DFT results

When B5 Sc3 Si1 (Imma) is calculated with r2SCAN meta-GGA, the net spin moment is 0.00 Bohr magnetons per atom.
We ran r2SCAN meta-GGA on Ir2 O10 Ti3 (Cmmm) and found that its bulk elastic modulus is 252 GPa.
When I2 S2 Ta1 (C2/m) is calculated with r2SCAN meta-GGA, the volume is 30.8 Å³ per atom.
We ran r2SCAN+rVV10 on Bi1 Ca1 Cl1 O2 (I4mm) and found that its heat of formation is -2.27 eV per atom.
When the (20-21) surface of Ir3 Ni2 Th1 (P6/mmm) (spin-paired calculation) is calculated with r2SCAN meta-GGA, the WF is 4.19 eV.
We ran r2SCAN meta-GGA on a neutral O vacancy in Li2 Mg1 O4 Zr1 (Imm2) and found that its M_tot(with vacancy) − M_tot(pristine) is 0.00 Bohr magnetons.
When Mn3FeOs4 (P4/mmm) is calculated with r2SCAN meta-GGA, the heat of formation is -0.02 eV per atom.
When a dilute O solute in Sc4Ta2C5 (Cm) is calculated with r2SCAN meta-GGA, the E_sol(O_C) is -6.42 eV, the heat of solution of oxygen on the carbon sublattice at the solubility limit is 0.39 eV and the O_C defect relaxation volume ΔV_rel is -3.5 Å³.
When Bi4 Cs1 Ni4 Te2 Y5 (P3m1) is calculated with r2SCAN+rVV10, the net spin moment is 0.00 Bohr magnetons per atom.
We ran r2SCAN meta-GGA on K2AlF5 (Cmcm) and found that its bulk elastic modulus is 45 GPa.
When Fe2 Hg1 Ru1 (P42/mcm) is calculated with r2SCAN meta-GGA, the net spin moment is 1.68 Bohr magnetons per atom.
When C1 F1 Fe1 Li1 O3 (Pnma) is calculated with a learned potential, on a structure that the potential relaxed and DFT didn't, the volume after relaxation with a machine-learning interatomic potential instead of DFT is 10.39 Å³ per atom, the MLFF formation energy E_form of the MLFF-optimised structure without DFT re-optimisation is -1.905 eV per atom and the machine-learned force field energy above the hull of competing phases (MLFF-optimised geometry, not optimised by DFT) is 168 meV per atom.